Computed values

bond-breaking step that turns adsorbed SiHCl3 into adsorbed SiCl3 plus hydrogen adatom on Co/Si-terminated CoSi(100); harmonic transition-state theory on optB88-vdW//rev-vdW-DF2 (remark: the same calculation in rev-vdW-DF2 missed its lab check on barriers; a pose with a barely broken bond is lower; it probably has a faster way to split; an earlier saddle may be higher; further bonds break past the saddle); log10 of the forward rate constant in s⁻¹ (200 °C): 11.7; log10 of the forward rate constant in s⁻¹ (300 °C): 11.9; log10 of the forward rate constant in s⁻¹ (400 °C): 12.0
V_O near the Al2O3/Si(001) interface, 0.2 Å into the amorphous Al2O3 from interface 1, the upper (001) face of Si against Al2O3, total charge 0, reaction: among the atoms of the O vacancy + H2, a step that breaks Si-Si, Al-O, O-Al, O-Al and H-H and forms Si-H, Si-H, Si-H and Al-H; r2SCAN + transition-state theory with a kT/h prefactor (remark: one path at one site in one model; a more direct path may be much lower; not checked against measurements); log10 of the zero-point-corrected forward rate per second (at 125 °C): -8.5; log10 of the zero-point-corrected forward rate per second (at 400 °C): 0.5; log10 of the zero-point-corrected reverse rate per second (at 125 °C): -1.1; log10 of the zero-point-corrected reverse rate per second (at 400 °C): 4.9
bare Cu(111) vs. a-SiO2 (4.1 OH/nm²), initial uptake of (cyclopentadienyl)tris(dimethylamido)hafnium after the inhibitor pivalic acid (100 Pa; a full layer wherever it stays), p_precursor = 10 Pa; transition-state theory on optB88-vdW//r2SCAN+rVV10 (no better than guessing on published processes) (remark: r2SCAN+rVV10 missed its lab check on sticking probabilities; first steps on ideal surfaces, not a film's selectivity; one patch of a glass that a learned potential made; the slab has a lower form; this approach missed its lab check on selectivity; uptake on Cu(111) is rough; uptake on SiO2 may be too low); log10 of the uptake rate on Cu(111) over that on SiO2 (150 °C): -15.7; log10 of the uptake rate on Cu(111) over that on SiO2 (250 °C): -1.4
clean (0001)-oriented α-Al2O3 surface, C atom (bonded to 2 C and N) of intact adsorbed aniline, surface coverage 0.73 nm⁻²; r2SCAN on r2SCAN+rVV10 geometries; Bader charge of C (ground state): 0.19 e; Bader charge of C (with the core hole, counting its charge): -0.87 e; adsorbate's gain of Bader electrons with the core hole (which overstates the charge transfer): 0.18
Sn-for-Ti substitution in amorphous Ti42C17N41, mean across local environments, one per site; r2SCAN meta-GGA (remark: not checked against measurements; a learned potential made the glass); substitution energy (against bulk Sn and bulk Ti): 5.53 eV
hydroxylated m-ZrO2(-111), bridging OH coverage 4.5 nm⁻², reaction O-[C6H11]* + Ru(EtCp)2 → O-Ru(EtCp)* + [C6H11]EtCp* (Ru(EtCp)2 = bis(ethylcyclopentadienyl)ruthenium) at a full inhibitor layer of 3-hexyne (bound by hexyne + H* → C6H11*; 3.0 per nm²), at a gas pressure of 10 Pa, in a 1.33 nm² simulation cell; transition-state theory on rev-vdW-DF2//r2SCAN+rVV10 (remark: not checked against measurements; from a constrained structure, not a true saddle; with estimated vibrations); log10 of the rate constant of the reaction from the adsorbed state in s⁻¹ (250 °C): -64.7
H2O(a) + Cl(a) → HCl(a) + OH(a) on tetragonal WSi2(112) (Si-terminated); harmonic transition-state theory on rev-vdW-DF2 (remark: this method missed its lab check on barriers); log10 of the backward rate constant in s⁻¹ (300 °C, per site at unit coverages): 12.0
4H-SiC [P63mc], P on Si's site next to interstitial F, 4H polytype, charge 0, on the Si site with 4 C at 1.88 to 1.89 Å; r2SCAN meta-GGA (remark: such values missed their lab check); initial-state C 1s binding-energy shift from the perfect crystal (one atom 2.8 Å from the defect's centre): -0.18 eV; initial-state C 1s binding-energy shift from the perfect crystal (one atom 2.9 Å from the defect's centre): 0.89 eV; initial-state Si 2p binding-energy shift from the perfect crystal (one atom 3.1 Å from the defect's centre): 0.11 eV; initial-state C 1s binding-energy shift from the perfect crystal (mean over 2 atoms 3.3 Å from the defect's centre): -0.46 eV; initial-state Si 2p binding-energy shift from the perfect crystal (one atom 4.0 Å from the defect's centre): 0.19 eV
indium gallium zinc oxide (InGaZnO4) [P2/m, monoclinic], hafnium–vacancy defect pair (Hf_In–V_Ga), Ga and Zn ordered in rows, charge -1, spin 1/2, on the In site with 6 O at a mean 2.19 Å, about C1 symmetry, nucleus: Ga with 5 O at 1.80 to 2.17 Å, 2.17 Å from the atom with the most spin; PBEsol on HSE06 geometries; quadrupole coupling eQVzz/h of ⁶⁹Ga: -15.7 MHz; net spin on the atom (in its Voronoi cell): -0.006 electrons
Pca2₁ HfO2 with 6.25% Ce on the cation sites, film orientation (001), biaxial strain 0%, one Hf30Ce2O64 SQS, switching path: uniform, via Pbcm, oxygen through the cation planes; HSE06 on r2SCAN+rVV10 geometries; theoretical band gap (at the transition state): 4.0 eV
hafnium(IV) oxide (HfO2) [Pca21, orthorhombic], magnesium at the hafnium position (Mg_Hf); DD-RSH-CAM (remark: a charge may not be stable); transition level above valence band (+2/+1): 0.46 eV; transition level below conduction band (+2/+1): 6.65 eV; transition level above valence band (+1/0): 1.60 eV; transition level below conduction band (+1/0): 5.50 eV; transition level above valence band (0/-2): 2.13 eV; transition level below conduction band (0/-2): 4.97 eV
In-Ga-Zn oxide (amorphous, 4:2:3 metal atomic ratio), O atom (bonded to 1 In, 1 Ga and 1 Zn; 3.73 Å from the defect) at an O vacancy (charge 0; the missing O was bonded to 2 In and 2 Zn; nearest metals In at 2.1 Å, Zn at 2.1 Å, Zn at 2.6 Å, In at 3.2 Å and In at 3.5 Å); HSE06 on r2SCAN geometries (remark: such values missed their lab check; a learned potential made the glass; it may ionize in a larger cell; includes a lasting rearrangement of the glass); quadrupole coupling C_Q of ¹⁷O: 5.05 MHz